Simulation summary

L10 FeNi (No. 123), pair: Fe Ni / PET-OMATPES scaled to r²SCAN, in a cluster expansion on structures that the potential relaxed and DFT didn't / DFT-scaled disordering temperature from a machine-learning potential's cluster expansion 1070 K / temperature at which the structure becomes fully disordered in a machine-learning potential's cluster expansion, rescaled to DFT 1120 K / antisite fraction at 1000 K (MLIP cluster expansion scaled to DFT) 12.2 % / chemical ordering energy from a cluster expansion fitted to a machine-learning potential and rescaled to DFT 65 meV/atom